K2AgAsCl6 in R-3 by r2SCAN+rVV10 shifted to the HSE06 gap => computed E_onset − Eg 0.92 eV, direct absorption onset at α = 10 μm⁻¹ 3.39 eV, linear absorption coefficient (direct transitions, 589 nm) 0.00 per μm, theoretical maximum power conversion efficiency of a 0.5 μm thick solar cell from direct absorption 1.3 %